DFT results

(001) NiV2O6 surface [C2/c, No. 15], slab thickness = 5.3 Å by HSE06 → mean distance to the nearest neighbour 1.693 Å, distance between the film's outermost nuclei 6.982 Å, shortest distance between two atoms 1.559 Å
(11-20) SrCuBi surface [R3m, No. 160], slab thickness = 9.1 Å by r²SCAN → mean distance to the nearest neighbour 2.789 Å, distance between the film's outermost nuclei 7.307 Å, shortest distance between two atoms 2.551 Å
(111) Mn3Pt surface [Pm-3m, No. 221], slab thickness = 6.2 Å by PBEsol (remark: doubtful) → mean distance to the nearest neighbour 2.498 Å, distance between the film's outermost nuclei 4.183 Å, shortest distance between two atoms 2.462 Å
(100) PbSe2 surface [I4/mcm, No. 140], slab thickness = 6.4 Å by r²SCAN → mean distance to the nearest neighbour 2.601 Å, distance between the film's outermost nuclei 5.030 Å, shortest distance between two atoms 2.368 Å
(110) Lu2Zr2O7 surface [C2/m, No. 12], slab thickness = 16.3 Å by HSE06 → mean distance to the nearest neighbour 2.001 Å, distance between the film's outermost nuclei 15.47 Å, shortest distance between two atoms 1.928 Å
(100) WNi3 surface [I4/mmm, No. 139], slab thickness = 7.1 Å by r²SCAN → mean distance to the nearest neighbour 2.444 Å, distance between the film's outermost nuclei 5.351 Å, shortest distance between two atoms 2.403 Å
(101) VPt surface [P4/mmm, No. 123], slab thickness = 6.6 Å by r²SCAN → mean distance to the nearest neighbour 2.618 Å, distance between the film's outermost nuclei 4.362 Å, shortest distance between two atoms 2.613 Å
(100) YbFe2Ge2 surface [I4/mmm, No. 139], slab thickness = 5.8 Å by PBEsol → mean distance to the nearest neighbour 2.430 Å, distance between the film's outermost nuclei 4.203 Å, shortest distance between two atoms 2.254 Å